Calculated properties

formula  space group  system  functional  remark  mean Fermi velocity [10⁵ m/s]
La2YTi  Pmmm  on the lattice of La2YSc  rev-vdW-DF2  doubtful  2.311